First-principles data

Task: estimate the r2SCAN+rVV10 result for the reaction MoCl5 → MoCl4* + Cl* at a full inhibitor layer of pinacolborane (bound by HBpin → BC6H12O2* + ½ H2; 2.6 per nm²) on bare (110) face of molybdenum (1.54 nm² cell) (remark: not checked against measurements; an unconfirmed saddle; the adsorbed precursor is ionized, so this holds only at about one per cell).
Answer: activation energy E_a referenced to the adsorbed state 1.56 eV

Task: estimate the r2SCAN+rVV10 result for the reaction B2H6(g) → BH3* + BH3(g) (dissociative adsorption) at the two atoms of one dimer (bare Ge and bare Ge) on otherwise H-covered germanium(001)-2×1, strained by −3.0% in-plane (2.41 nm² cell) (remark: this method missed its lab check on barriers; a lower path may exist; no saddle was found).
Answer: E_a (relative to the adsorbed state) 1.41 eV and overall activation energy, largest rise from any state to a later one, with desorption included 1.41 eV

Q: What does rev-vdW-DF2//r2SCAN+rVV10 give for the reaction O-H* + ZrCp(NMe2)3 → O-Zr(C5H5)(NMe2)2* + HNMe2 (first ligand exchange) on hydroxylated monoclinic ZrO2(-111), with 4.5 bridging OH per nm² (1.33 nm² cell) (remark: r2SCAN+rVV10 missed its lab check on barriers; the saddle covers only part of the step; the saddle may be that of another motion)?
A: The activation energy from an intermediate is 0.24 eV, the transition state energy with respect to the isolated reactants is -1.71 eV, the reverse activation energy from the adsorbed products is 0.37 eV and the overall activation energy, largest rise from any state to a later one, with desorption included is 0.24 eV.

Q: What does rev-vdW-DF2//r2SCAN+rVV10 give for the reaction N-H* + Ru(cymene)(chd) → N-Ru(chd)(cymene·H)* (Ru(cymene)(chd) = (1,3-cyclohexadiene)(p-cymene)ruthenium) on AlN(0001) surface terminated by NH2 on three quarters of the top Al and by NH3 on the remaining quarter (1.00 nm² cell) (remark: r2SCAN+rVV10 missed its lab check on barriers; a lower path may exist; crowded by its periodic images; the polar slab has an unscreened field)?
A: The activation energy E_a referenced to the adsorbed state is 2.60 eV and the TS energy relative to separated reactants is 1.82 eV.